Simulation summary

With r²SCAN, we obtain for HfNbRh4B4 (space group P1) a net spin moment of 0.0 μB per atom.
Calculations on TiCrGe (space group P-62m) with r²SCAN+rVV10 yield a net spin moment of 0.6 μB per atom.
With r²SCAN, we obtain for chromium orthovanadate (space group Pnc2) a net spin moment of 0.5 μB per atom.
With r²SCAN+rVV10, we obtain for MgAu2Cl4 (space group C2/m) a net spin moment of 0.0 μB per atom.
Calculations on AgZn2BS4 (space group I-42m) with r²SCANh yield a net spin moment of 0.0 μB per atom.
With r²SCAN, we obtain for K9Rh2O9 (space group P1) a net spin moment of 0.3 μB per atom.
With r²SCAN, we obtain for SrCeSc2O6 (space group Pmc2_1) a net spin moment of 0.0 μB per atom.
With r²SCAN+rVV10, we obtain for MnCl2·H2O (space group Pnma) (remark: the magnetic order is undecided) a net spin moment of 0.0 μB per atom.
With r²SCAN+D4, we obtain for GaCH3Cl2 (space group C2/m) a net spin moment of 0.0 μB per atom.
With PBE+U, we obtain for Mn(SO4)(OH) (space group C2/c) a net spin moment of 0.0 μB per atom.
With r²SCAN, we obtain for Na3Sn5 (space group I4/mmm) a net spin moment of 0.0 μB per atom.
Calculations on Cd2AsI2 (space group P2_1/c) with r²SCAN+rVV10 yield a net spin moment of 0.0 μB per atom.
Calculations on cadmium pyroantimonate (space group Fd-3m) with r²SCAN yield a net spin moment of 0.0 μB per atom.
Calculations on NiCu3N (space group Pm-3m) with PBEsol yield a net spin moment of 0.0 μB per atom.
With r²SCAN, we obtain for Ba2SrWO6 (space group I4/m) a net spin moment of 0.0 μB per atom.
With PBE, we obtain for rocksalt magnesium selenide a net spin moment of 0.0 μB per atom.